DFT results

| Compound | Symmetry | System | Functional | Frequency below which heat is carried (50%) [cm-1] | Frequency below which heat is carried (90%) [cm-1] |
|---|---|---|---|---|---|
| Zr3AlN | Cmcm | at 300 K | r²SCAN | 85 | 167 |